Q: What does LAK give for LiFeF6 in R-3 (in the unit cell of LiOsF6)?
A: The magnetic moment is 0.4 μ_B/atom.

Q: What does PBEsol give for AgIn2PS2 in I-4m2?
A: The enthalpy of formation is -0.3 eV atom⁻¹.

Task: estimate the r2SCAN+rVV10 result for CuSc2O in R3m.
Answer: enthalpy of formation -1.6 eV atom⁻¹

Task: estimate the PET-OMAD-S+D3(BJ) (machine-learned potential) result for TlZnInI2Br4 in C2.
Answer: enthalpy of formation -0.9 eV atom⁻¹

Task: estimate the r²SCAN result for MgAgGaSe3 in Cm.
Answer: conduction-band effective mass 0.14 m0

Q: What does HSE06 give for CSn3 in P3m1?
A: The D(E) averaged from about 0.4 eV below to about 0.4 eV above E_F is 0.296 states/eV per atom.

Task: estimate the PBEsol result for BaSr3Ni4Si4 in I4mm (1 GPa) (remark: without LO-TO splitting).
Answer: highest-frequency Γ mode without LO–TO splitting 364 1/cm

Task: estimate the MACE-MPA-0 (machine-learned potential) result for Zr2CoNi in P21/m (+0.5% biaxial strain in the (001) plane).
Answer: cell volume per atom 17 Å³/atom